First-principles data

| Compound | Symmetry | System | Theory | Exfoliation energy (HSE06, no vdW correction) [meV Å⁻²] |
|---|---|---|---|---|
| W26S53 | Cm | scheme: MBD-FI, parts: layers | HSE06 without dispersion (on r²SCAN+D4's structures) | -3.3 |
| alpha-SnS | Pnma | scheme: MBD-FI, parts: layers | HSE06 without dispersion (on r²SCAN+rVV10's structures) | 10.6 |